Formula  Space group  Case  Theory  Remark  Result
TiC (titanium(IV) carbide)  Fm-3m, no. 225  decohesion between adjacent (111) planes, cut between atomic planes 1.25 Å apart, with C outermost on one side and Ti on the other  RPBE on rescaled r²SCAN geometries  not checked against measurements; may be of another magnetic state  relaxed cleavage energy (sum over both faces, 1×1 cell) 9.11 J/m^2; unrelaxed work of separation (both surfaces combined) 10.90 J/m^2; maximum traction under rigid separation (estimated at the r2SCAN peak-traction opening) 71.2 GPa
the reaction cyclo[C(CH(CH3)2)CH2CH2C(CH3)CHCH]* → cyclo[C(CH(CH3)2)CHCH2C(CH3)CHCH]* + H* on Ru(10-11)  -  -  RPBE//rev-vdW-DF2  not checked against measurements  Δ_rE for separately adsorbed species -0.57 eV
tetragonal (P42/nmc) ZrO2 with N on 3.12% of the anion sites and compensating vacancies on 1.56% of the O sites  -  clamped to the polar phase's (001) plane at 0% biaxial strain, in its own lowest orientation, Zr32O61N2 cell  DFT (r2SCAN)  not checked against measurements  average ion-clamped dielectric constant ε_∞ 5.15
initially bare Ge(100), with buckled dimers (p(2×2)), after adsorbing 6.3 Br per nm²  -  reaction Br(g) → Br(surface), 1.28 nm² cell  r²SCAN+rVV10  this method missed its lab check on metals  average reaction energy from zero to this coverage -3.16 eV
amorphous InGaZnO4 of low density (5.24 g/cm³)  -  O atom (bonded to 1 In and 2 Ga at 1.82 to 2.24 Å), defect-free, quenched sample 6  HSE06 on r²SCAN geometries  such values missed their lab check; a learned potential made the glass  electric quadrupole coupling constant C_Q of the O-17 nucleus 5.26 MHz
polar orthorhombic (Pca21) HfO2 with B on 6.25% of the cation sites and compensating vacancies on 1.56% of the O sites  -  stress-free, one quasi-random Hf30B2O63 cell  r²SCAN+rVV10  not checked against measurements  cell length a 5.219 Å; b 5.047 Å; cell length c 5.024 Å
an isolated pair of neutral K and Ge atoms  -  lowest electronic state found, the interaction energy over the bare nuclei's repulsion  scalar-relativistic r²SCAN  not checked against measurements  interatomic screening function at 0.2 Å separation 0.257; interatomic screening function at 0.25 Å separation 0.196; interatomic screening function at 0.3 Å separation 0.152; interatomic screening function at 0.35 Å separation 0.121; interatomic screening function at 0.4 Å separation 0.0989; interatomic screening function at 0.45 Å separation 0.0818
clean InP(001)-(2×4) with surface heterodimers  -  neutral Sb atom on P's site, 2.77 nm² cell  r²SCAN+rVV10  -  average Sb–host bond length in the topmost atomic layer 2.84 Å; mean distance from Sb in the third atomic layer to its bonded host neighbours 2.85 Å; mean length of the Sb atom's bonds to the host (in the fifth atomic layer) 2.77 Å; mean length of the Sb atom's bonds to the host (in the seventh atomic layer) 2.75 Å
acetylacetone (enol) adsorbed on bare monoclinic ZrO2(-111)  -  coverage 0.75 per nm², reacted: split into C5H7O2 (on Zr) and H (on O), 1 O-H bond opened  r²SCAN+rVV10  other products may be lower  adsorption energy with surface reaction, referenced to the gas-phase molecule (exothermic negative) -2.66 eV
H-atom loss on electron ionization of gaseous SnH2 (products: SnH⁺ + H + 2 e⁻)  -  -  ωB97M-V//ωB97X-D3(BJ)  not checked against measurements  0 K thermochemical limit for the reaction 9.85 eV
dissociative attachment of a free electron to C3F3 (gas phase, products CFCCF⁻ and F)  -  parent molecule: trifluoropropargyl radical  CCSD(T)//ωB97X-D3(BJ)  not checked against measurements  0 K thermochemical limit for the reaction 2.91 eV
diamond cubic elemental silicon  -  Y_Si defect  G0W0@r²SCAN + r²SCAN relaxation energies  not converged with the cell's size; a charge may not be stable; less sure for a partly filled d or f shell; not checked against measurements  (1+/0) CTL above the VBM 0.52 eV; acceptor ionization energy (0/1-) 0.70 eV
NbRuP  Pnma, no. 62  r2SCAN structure, axes b < a < c  DFT-PBEsol  -  ballistic conductance per unit area across the (001) plane 0.142 ×10¹⁵ S/m²; ballistic conductance per unit area across the (100) plane 0.199 ×10¹⁵ S/m²; ballistic conductance per unit area across the (010) plane 0.220 ×10¹⁵ S/m²; ballistic conductance per unit area across the (110) plane 0.223 ×10¹⁵ S/m²; ballistic conductance per unit area across the (101) plane 0.178 ×10¹⁵ S/m²; ballistic conductance per unit area across the (011) plane 0.211 ×10¹⁵ S/m²
atomic O adsorbed on hydroxylated monoclinic HfO2(-111), with 2.3 terminal OH and 2.3 bridging OH per nm²  -  coverage 0.76 per nm²  RPA+rSE@PBEsol//r²SCAN+rVV10  not checked against measurements  ΔE_ads (negative means binding) -2.46 eV
amorphous oxide with a metal composition of In:Ga:Zn = 1:3:2  -  O atom (neighbours Zn at 1.93 Å (which has 4 O), In at 2.10 Å (5 O), In at 2.20 Å (6 O); 2.71 Å from the defect) at an O vacancy (charge +1; the missing O was bonded to 1 In, 1 Ga and 1 Zn; nearest metals In at 2.3 Å, Zn at 2.3 Å, Ga at 2.6 Å, Zn at 3.2 Å and Ga at 3.6 Å)  LAK on r²SCAN geometries  not checked against measurements; a learned potential made the glass; it may ionize in a larger cell; this form is never the stable one in HSE06  contact hyperfine parameter for O-17 -59.9 MHz; principal ¹⁷O HFCC (smallest in magnitude) -49.3 MHz; intermediate-magnitude ¹⁷O A-tensor principal component -49.7 MHz; oxygen-17 principal hyperfine parameter A of largest magnitude -80.6 MHz
Al(CH3)2(ads) → Al(CH3)(ads) + CH3(ads) on Mo(111)  -  -  RPBE//rev-vdW-DF2  -  transition-state energy relative to the adsorbed reactant 0.46 eV
reaction of the OH⁻ anion with SiH(GeH3)2–GeH3 (model compound for SiGe) that cleaves the Si–Ge linkage in water  -  3 further explicit waters, etchant at 1 mol/L, associative path  ωB97M-V/SMD//B3LYP-D4  this method missed its lab check; no saddle was found, so a constrained structure stands in for it  ΔG_TS2 relative to the free reactants (Si-Ge breaking, T = 25 °C) 37.7 kJ/mol
alpha-quartz SiO2  P3221  Ga on Si's site next to N on O's site, charge +1, spin 1/2, about C1 symmetry, nucleus: O with 2 Si at 1.59 to 1.63 Å, 2.72 Å from the atom with the most spin  r²SCAN on HSE06 geometries  in a test radical the isotropic part was over 25% off the all-electron value  ¹⁷O isotropic hyperfine coupling constant -7.22 MHz; electron–nuclear dipolar coupling constant T for ¹⁷O (A∥ = A_iso + 2T) -4.96 MHz
V_O in a-In-Ga-Zn-O (In:Ga:Zn = 5:1:3)  -  18 sampled sites that can trap electrons, Fermi level at the conduction band minimum  HSE06 (relaxed in HSE06)  a learned potential made the glass; not checked against measurements  proportion of sites with equilibrium charge state +2 94 %; proportion of sites with equilibrium charge state 0 6 %
decomposition of surface-bound SiCl2F to SiCl2* and F* on Ru/Si-terminated CsCl-type RuSi (110)  -  -  harmonic transition-state theory on optB88-vdW//rev-vdW-DF2  the same calculation in rev-vdW-DF2 missed its lab check on barriers  log10(k_1/s⁻¹), forward step, T = 200 °C 1.6; log10(k_1/s⁻¹), forward step, T = 300 °C 3.5; log10(k_1/s⁻¹), forward step, T = 400 °C 4.9; log10 of the reverse rate coefficient in s⁻¹ per surface site at 300 °C, for unit coverages of the reacting species 8.4
wurtzite GaN  P63mc  B on Ga's site next to F on N's site, in its lowest form at each charge  DFT (r2SCAN)  not checked against measurements  relaxation volume in charge state 0 -7.2 Å3; biaxial strain coefficient of the formation energy, (001) plane, tensile strain positive, charge state q = 0 451 meV/%; dE_f/dε (uniaxial stress ∥ [100], tensile ε > 0, q = 0) 152 meV/%
perovskite-phase CaTiO3 with 1 titanium substituted for calcium and 1 calcium vacancy for every 8 formula units  -  lowest arrangement found, stress-free, space group Pmm2, pseudocubic axes a ≤ b ≤ c  DFT (LDA)  not checked against measurements  a-axis length 3.712 Å; lattice constant b 3.735 Å; unit-cell dimension c 3.807 Å; unit-cell volume per formula unit (V/Z) 52.77 Å3; mean octahedron–anion–octahedron bond angle 149.4 deg
isolated K⁰–I⁰ atom pair  -  lowest electronic state found, classical scattering by the repulsive part of the potential, by centre-of-mass energy  scalar-relativistic MP2  not checked against measurements  elastic momentum-transfer cross section Q_m at 100 eV 5.11 Å²; elastic momentum-transfer cross section Q_m at 300 eV 2.97 Å²; elastic momentum-transfer cross section Q_m at 1000 eV 1.46 Å²; elastic momentum-transfer cross section Q_m at 3000 eV 0.714 Å²
gas-phase reaction Ir(thd)(chd) + H2 → IrH(chd) + Hthd  -  chd: 1,3-cyclohexadiene, thd: 2,2,6,6-tetramethyl-3,5-heptanedionato  PBE0-D3(BJ)  not checked against measurements  reaction enthalpy change, ΔH_rxn (298 K) 148.4 kJ/mol; entropy of reaction, ΔS_rxn (T = 298 K, P = 1 bar) 83 J/(mol K)
amorphous Si3N4 bearing 4.3 NH2 and 4.3 NH nm⁻² compared with amorphous SiO2 bearing 4.1 OH nm⁻²  -  initial uptake of MoCl5 with no inhibitor, precursor at 10 Pa  transition-state theory on HSE06-D3(BJ)//r²SCAN+rVV10 (no better than guessing on published processes)  r2SCAN+rVV10 missed its lab check on sticking probabilities; first steps on ideal surfaces, not a film's selectivity; one patch of a glass that a learned potential made; the slab has a lower form; this approach missed its lab check on selectivity; uptake on Si3N4 may be too high; uptake on SiO2 may be too low  base-10 logarithm of the uptake rate on Si3N4 normalized to that on SiO2 at 250 °C 0.3; base-10 logarithm of the uptake rate on Si3N4 normalized to that on SiO2 at 400 °C 1.1; base-10 logarithm of the uptake rate on Si3N4 normalized to that on SiO2 at 550 °C 1.6
Ta(CH3)3Cl2* + AlH3* -> Ta(CH3)3Cl* + AlH3Cl* on Al-terminated Al3Ta (110)  -  -  rev-vdW-DF2  this method missed its lab check; an adsorbed state has a lower form, perhaps behind a barrier; a lower path, on which other bonds change too, may exist  activation energy relative to the separately adsorbed reactants 0.93 eV
gaseous TeMe  -  name: methyltellurium  ωB97M-V without VV10//ωB97X-D3(BJ)  -  magnitude of the dipole moment 1.21 D
gas-phase reaction Cr(CO)5(NMe3) → Cr(CO)5 + NMe3  -  -  PBE0-D3(BJ)  -  reactant Cr-N distance to the leaving group 2.273 Å; total Wiberg-Mayer bond index to the leaving ligand 0.24; relaxed force constant of the breaking bond 86 N/m; sum of Bader atomic charges over the leaving ligand in the reactant 0.12 e; electronic bond dissociation energy without fragment relaxation 142 kJ/mol
near-interfacial oxygen vacancy in the Al2O3/Al0.25Ga0.75N(0001) system  -  0.8 Å into the amorphous Al2O3 from interface 1, the Ga face, (0001), of Al0.25Ga0.75N against Al2O3, at a site bonded to 2 Al + 1 Ga  HISS  one site in one model; a metastable level in HSE06; the same calculation in HSE06 missed its lab check  thermodynamic charge transition level ε(+1/0) referenced to the Al0.25Ga0.75N valence band maximum 2.85 eV
Si0.5Ge0.5(100)-(2×1), with one H on each dimer atom, after replacing 3.3 H per nm² by F  -  1.23 nm² cell  r²SCAN+rVV10  one random arrangement of the alloy  mean Bader charge of added F bonded to 1 Si -0.88 e; mean F-Si bond length for added fluorine bonded to 1 Si 1.609 Å
amorphous oxide with a metal composition of In:Ga:Zn = 5:1:6  -  Zn atom (with a share of the trapped electrons; neighbours O at 1.93, 2.08 and 2.13 Å; nearest metal Zn at 2.46 Å; 1.64 Å from the defect) at an O vacancy holding one H (charge -1; as H on metal; the missing O was bonded to 1 In and 3 Zn; nearest metals Zn at 1.6 Å, Zn at 1.8 Å, In at 2.0 Å, Zn at 2.2 Å and Zn at 3.1 Å)  HSE06 on r²SCAN geometries  such values missed their lab check; a learned potential made the glass; it may ionize in a larger cell; metals trap two of the electrons, and in HSE06 such forms are almost never as stable as charge +1  zinc-67 quadrupolar coupling C_Q -18.0 MHz; electric field gradient asymmetry parameter 0.81
Si at the Σ3(111)[1-10] coherent twin boundary in fcc Rh  -  substituting for Rh, 1.33 solute atoms per nm²  DFT (r2SCAN)  -  d_min(Si-Rh) 2.65 Å; Bader charge on the silicon solute 0.68 e; GB expansion along the plane normal, referenced to the clean GB -0.01 Å